First-principles data

## β-Si3N4(0001) with 6.0 OH and 6.0 NH per nm², carrying the product of O-H* + Ru(EtCp)(NC4H4) → O-Ru(EtCp)* + pyrrole, reaction Ru(EtCp)* + H2 → RuH(EtCp)* + H* (with that H on an atom that held the fragment), 1.50 nm² cell
r²SCAN+rVV10 results
remark: not checked against measurements; the slab has a lower form
barrier height measured from the adsorbed state: 1.04 eV
apparent barrier (transition state vs. separated reactants): 0.42 eV
ΔEr for forming the adsorbed products from the non-interacting reactants: -0.19 eV

## amorphous WO₃ with 4.1 OH/nm² (model of the native oxide on W), reaction O-H* + Mo(NMe2)4 → O-Mo(NMe2)3* + HNMe2 (Mo(NMe2)4 = tetrakis(dimethylamido)molybdenum), 1.46 nm² periodic slab model
r²SCAN+rVV10 results
remark: this method missed its lab check on barriers; a lower path may exist; one patch of a glass that a learned potential made
barrier height measured from the adsorbed state: 0.20 eV
apparent barrier (transition state vs. separated reactants): -1.86 eV

## OH/4H-SiC(0001) (one OH on every first-layer Si), reaction O-H* + Ru(PhEt)(Et-chd) → O-Ru(PhEt)(Et-chd·H)* (Ru(PhEt)(Et-chd) = (1-ethyl-1,4-cyclohexadiene)(ethylbenzene)ruthenium), 0.98 nm² periodic slab model
rev-vdW-DF2//r²SCAN+rVV10 results
remark: r2SCAN+rVV10 missed its lab check on barriers; a lower path may exist; crowded by its periodic images; on the hexagonally stacked one of this polytype's two terraces
barrier height measured from the adsorbed state: 2.02 eV
apparent barrier (transition state vs. separated reactants): 1.24 eV

## Si(100)-2×1 fully covered by H–Si–Si–OH dimers with the same orientation along the row, reaction Si-H* + Ru(dmbd)(CO)3 → Si-Ru(CO)3(dmbd·H)* (Ru(dmbd)(CO)3 = tricarbonyl(2,3-dimethylbutadiene)ruthenium), 1.18 nm² periodic slab model
ωB97M-V//r²SCAN+rVV10 results
remark: r2SCAN+rVV10 missed its lab check on barriers; the saddle may be that of another motion
barrier height measured from the adsorbed state: 1.60 eV
apparent barrier (transition state vs. separated reactants): 0.88 eV

## α-cristobalite SiO2(101) with 4.9 Si-H per nm², reaction Si-H* + HfCp(NMe2)3 → Si-NMe2* + HfH(C5H5)(NMe2)2 (HfCp(NMe2)3 = (cyclopentadienyl)tris(dimethylamido)hafnium), 1.63 nm² cell
optB88-vdW//r²SCAN+rVV10 results
remark: r2SCAN+rVV10 missed its lab check on barriers
barrier height measured from the adsorbed state: 0.86 eV
apparent barrier (transition state vs. separated reactants): 0.02 eV

## amorphous MoO3 with 4.1 OH per nm² (a model of molybdenum's native oxide), carrying the product of O-H* + Mo(NtBu)2(NMe2)2 → O-Mo(NtBu)2(NMe2)* + HNMe2, reaction Mo(NtBu)2(NMe2)* + H2 → MoH(NtBu)(NHtBu)(NMe2)*, 1.46 nm² cell
r²SCAN+rVV10 results
remark: not checked against measurements; from a constrained structure, not a true saddle; one patch of a glass that a learned potential made
barrier height measured from the adsorbed state: 1.22 eV
apparent barrier (transition state vs. separated reactants): 1.12 eV

## bare amorphous Al2O3, reaction Ru(tmm)(CO)3 → Ru(tmm)(CO)2* + CO (Ru(tmm)(CO)3 = tricarbonyl(trimethylenemethane)ruthenium), 1.11 nm² cell
optB88-vdW//r²SCAN+rVV10 results
remark: r2SCAN+rVV10 missed its lab check on barriers; one patch of a glass that a learned potential made; the adsorbed molecule has a nearly broken bond
barrier height measured from the adsorbed state: 1.30 eV

## hydroxylated monoclinic ZrO2(-111), with 4.5 bridging OH per nm², carrying the product of O-H* + MoO2(acac)2 → O-MoO2(acac)* + Hacac, reaction MoO2(acac)* + H2 → (MoO2(acac)·H2)* (with its H-H bond parted), 1.33 nm² cell
rev-vdW-DF2//r²SCAN+rVV10 results
remark: not checked against measurements; a lower path may exist
barrier height measured from the adsorbed state: 1.82 eV
apparent barrier (transition state vs. separated reactants): 1.68 eV

## Ru(0001) with O adatoms occupying 25% of the hcp hollow sites in a (2×2) array, reaction HfCp(NMe2)3 → C11H22HfN3* + H* (by C-H scission, on the surface's metal atoms; HfCp(NMe2)3 = (cyclopentadienyl)tris(dimethylamido)hafnium), 1.01 nm² periodic slab model
RPBE//r²SCAN+rVV10 results
remark: r2SCAN+rVV10 missed its lab check on barriers; crowded by its periodic images; the adsorbed molecule has a nearly broken bond
barrier height measured from the adsorbed state: 0.29 eV

## H/Si₀.₅Ge₀.₅(100)-(2×1) (two H per dimer, one on each atom), reaction GeCl4 → GeCl3* + Cl*, 1.22 nm² periodic slab model
rev-vdW-DF2//r²SCAN+rVV10 results
remark: r2SCAN+rVV10 missed its lab check on barriers; one random arrangement of the alloy; other bonds change too
barrier height measured from the adsorbed state: 1.37 eV
apparent barrier (transition state vs. separated reactants): 1.06 eV

## bare (001) face of TiSi₂ in the C54 structure (Strukturbericht notation), reaction Hf(NMe2)4 → C8H23HfN4* + H* (by C-H scission; Hf(NMe2)4 = tetrakis(dimethylamido)hafnium) at a full inhibitor layer of acetic acid (bound by AcOH → C2H3O2* + H*; 3.2 per nm²), less one molecule per cell,, 1.57 nm² periodic slab model
r²SCAN+rVV10 results
remark: not checked against measurements; the slab has a lower form
barrier height measured from the adsorbed state: 1.69 eV

## bare TiN(100) slab, reaction C8H17S* → C8H16 + SH* at a full inhibitor layer of 1-octanethiol (bound by OctSH → C8H17S* + ½ H2; 5.6 per nm²), 1.78 nm² periodic slab model
r²SCAN+rVV10 results
remark: this method missed its lab check on layers' densities and losses
energy barrier: 3.10 eV
energy of reaction to the adsorbed products: 1.40 eV
energy of reaction to the separated products: 2.05 eV
energy required to desorb the gaseous product: 0.66 eV

## bare W(110), reaction C11H19O2* + H2 → Hthd + H* at a full inhibitor layer of 2,2,6,6-tetramethyl-3,5-heptanedione (enol) (bound by Hthd → C11H19O2* + ½ H2; 1.3 per nm²), 1.48 nm² cell
r²SCAN+rVV10 results
remark: this method missed its lab check on layers' densities and losses
barrier height measured from the adsorbed state: 0.60 eV
apparent barrier (transition state vs. separated reactants): 0.50 eV
largest local barrier along the path, from an on-path minimum: 1.98 eV
ΔEr for forming the adsorbed products from the non-interacting reactants: 0.06 eV
net reaction energy with reactants and products at infinite separation: 2.91 eV
energy required to desorb the gaseous product: 2.84 eV

## bare WC(0001) with W termination, reaction Ru(dmbd)(CO)3 → C9H9O3Ru* + H* (by C-H scission; Ru(dmbd)(CO)3 = tricarbonyl(2,3-dimethylbutadiene)ruthenium), 0.88 nm² periodic slab model
RPBE//r²SCAN+rVV10 results
remark: r2SCAN+rVV10 missed its lab check on barriers; a lower path may exist; crowded by its periodic images
barrier height measured from the adsorbed state: 1.13 eV
apparent barrier (transition state vs. separated reactants): -1.35 eV

## c(2×2)-Cl phase on Cu(100), half a monolayer in the fourfold hollow sites, reaction RuO4 → RuO3* + O*, 1.01 nm² periodic slab model
optB88-vdW//r²SCAN+rVV10 results
remark: r2SCAN+rVV10 missed its lab check on barriers; a higher saddle may lie on the way; other bonds change too; the saddle may be that of another motion
barrier height measured from the adsorbed state: 0.71 eV
apparent barrier (transition state vs. separated reactants): 0.34 eV

## pristine tetragonal W₂N(001) adopting the β-Mo₂N structure, reaction Ru(EtCp)2 → C14H17Ru* + H* (by C-H scission, with the H going to the surface's N; Ru(EtCp)2 = bis(ethylcyclopentadienyl)ruthenium), 1.46 nm² periodic slab model
optB88-vdW//r²SCAN+rVV10 results
remark: r2SCAN+rVV10 missed its lab check on barriers; crowded by its periodic images; its electronic state is in doubt; the adsorbed molecule has a nearly broken bond; the slab has a lower form
barrier height measured from the adsorbed state: 1.94 eV

## amorphous HfO2 with 6.7 F per nm², reaction MoOCl4 → MoOCl3* + Cl* (with one of the surface's O pulled off it and onto the Mo in the product's settled form), 1.19 nm² cell
rev-vdW-DF2//r²SCAN+rVV10 results
remark: r2SCAN+rVV10 missed its lab check on barriers; a lower path may exist; an unconfirmed saddle; one patch of a glass that a learned potential made; the slab has a lower form
barrier height measured from the adsorbed state: 0.95 eV
apparent barrier (transition state vs. separated reactants): -0.34 eV

## amorphous Si2N2O with 1.7 NH2, 3.4 OH and 3.4 NH per nm², reaction O-H* + Ru(PhEt)(Et-chd) → O-Ru(PhEt)(Et-chd·H)* (Ru(PhEt)(Et-chd) = (1-ethyl-1,4-cyclohexadiene)(ethylbenzene)ruthenium), 1.18 nm² cell
ωB97M-V//r²SCAN+rVV10 results
remark: r2SCAN+rVV10 missed its lab check on barriers; a lower path may exist; its edge-sharing tetrahedra may be unusually reactive; one patch of a glass that a learned potential made; the slab has a lower form
barrier height measured from the adsorbed state: 1.77 eV
apparent barrier (transition state vs. separated reactants): 0.65 eV